According to r²SCAN, CsNiC2N2Cl (I4/mmm, no. 139) has a mean Bader basin volume (Cs) of 38.4 Å³, a mean Bader basin volume (Ni) of 9.9 Å³, a mean Bader basin volume (C) of 11.0 Å³, a mean Bader basin volume (N) of 18.8 Å³ and a mean Bader basin volume (Cl) of 31.2 Å³. At the r2SCAN+rVV10 level, zinc hexafluoroantimonate (P-1, no. 2) shows a mean Bader basin volume (Zn) of 8.4 Å³, a mean Bader basin volume (Sb) of 8.3 Å³ and a mean Bader basin volume (F) of 13.8 Å³. At the r²SCAN level, Zr3Rh2Cu (P4/mmm) shows a mean Bader basin volume (Zr) of 14.2 Å³, a mean Bader basin volume (Rh) of 22.0 Å³ and a mean Bader basin volume (Cu) of 18.6 Å³. At the r²SCAN level, IrRh3K4Se8 (R-3m, no. 166) shows a mean Bader basin volume (K) of 20.7 Å³, a mean Bader basin volume (Rh) of 16.5 Å³, a mean Bader basin volume (Ir) of 18.6 Å³ and a mean Bader basin volume (Se) of 26.8 Å³. At the r2SCAN+rVV10 level, Ni2Ac2Br (R-3m, no. 166) shows a mean Bader basin volume (Ac) of 28.8 Å³, a mean Bader basin volume (Ni) of 18.9 Å³ and a mean Bader basin volume (Br) of 36.5 Å³. At the r²SCAN level, SnAlBa (P-6m2, no. 187) shows a mean Bader basin volume (Ba) of 30.7 Å³, a mean Bader basin volume (Al) of 21.3 Å³ and a mean Bader basin volume (Sn) of 45.7 Å³. At the r²SCAN level, CuSc3Si2 (Pnma, no. 62) shows a mean Bader basin volume (Sc) of 12.2 Å³, a mean Bader basin volume (Cu) of 18.6 Å³ and a mean Bader basin volume (Si) of 27.6 Å³. At the r2SCAN+rVV10 level, La2AgScTe5 (Cmc21) shows a mean Bader basin volume (Ag) of 21.5 Å³, a mean Bader basin volume (La) of 23.4 Å³, a mean Bader basin volume (Sc) of 12.1 Å³ and a mean Bader basin volume (Te) of 38.0 Å³.